First-principles data

Nb2CS MAX phase (space group P63/mmc) was studied in r2SCAN meta-GGA, where its bulk modulus equals 196 GPa. Co<sub>3</sub>CsO<sub>6</sub> (space group C2/m) was studied in r2SCAN+U, where its net magnetic moment equals 0.00 μB/atom. Within diffusion Monte Carlo on cohesion (with LDA's fixed nodes), Sc<sub>5</sub>RbS<sub>8</sub> (space group C2/m) is found to have a cohesive energy by diffusion Monte Carlo of 5.24 eV per atom. The (110) surface of B2 MgDy was studied in r2SCAN meta-GGA, where its work function equals 3.66 eV. Within HSE06 hybrid DFT, FeAsO<sub>3</sub> (space group Pnma) is found to have a calculated least direct gap of 1.76 eV, a density of 5.49 g/cm³ and an energy above competing phases of 169 meV/atom. Within a test of r2SCAN+U's magnetic order (no splitting calculated), NiTlP<sub>3</sub>O<sub>9</sub> (space group R3) (remark: not an altermagnet) is found to have a mean altermagnetic splitting in HSE06 of 0.000 eV. ordered CdTe<sub>0.5</sub>Se<sub>0.25</sub>S<sub>0.25</sub> (space group I-4) was studied in derived from DFT (r2SCAN), where its band gap of the r2SCAN run from which G0W0 starts equals 1.10 eV. Within r2SCAN+U, tetragonal Cr<sub>2</sub>FeO<sub>4</sub> is found to have a formation energy of -2.17 eV/atom. Measurements on Cr2FeO4 (chromite, Fd-3m) find a formation enthalpy of -1444.7 kJ/mol (298 K).